First-principles data

- K3BrCl2F6 (space group C2/m, No. 12): HSE06 hybrid DFT V/N 23.8 A^3/atom
- SrPdZnGa (space group R3m, No. 160): GGA-PBEsol lowest Γ-point phonon frequency excluding acoustic modes (imaginary reported as negative) 75.12 cm-1, ab-plane electron-phonon resistivity at 300 K 21.96 μΩ cm, 300 K lattice-scattering resistivity along c 92.30 μΩ cm, e-ph coupling constant 0.585, electronic mean free path ℓ at 300 K 6.877 nm
- Sn2GeS2Se4 (space group P3m1): vdW-DF3-opt2 ΔH_f -0.29 eV atom⁻¹
- BeOsGe (space group I4mm, No. 107): TM V/N 12.0 A^3/atom
- ordered CdS0.6Te0.4 (space group Imm2, No. 44): BEEF-vdW V/N 30.5 A^3/atom
- LaNiO4 (space group P-1, No. 2), uniaxial strain ε = +1% along [001]: GGA-PBEsol V/N 12.8 A^3/atom
- MgYPdAg (space group F-43m, No. 216): GGA-PBEsol ΔH_f -0.53 eV atom⁻¹
- SrPdZnGa2 (space group I-4m2, No. 119): vdW-DF-cx V/N 20.0 A^3/atom
- Sr2AuSb (space group P4/mmm): GGA-PBEsol (remark: without LO-TO splitting) maximum zone-center phonon frequency (no LO-TO splitting) 149 cm-1
- Ca2BiSb2 (space group Immm, No. 71): r²SCAN+SOC theoretical band gap 0.00 eV
- InAl3N2P2 (space group Cm): r²SCAN+SOC (remark: doubtful: it includes the strain energy of another functional's geometry) ΔH_f -0.58 eV atom⁻¹
- YNiSiN (space group P4/nmm, No. 129): GGA-PBEsol ΔH_f -1.23 eV atom⁻¹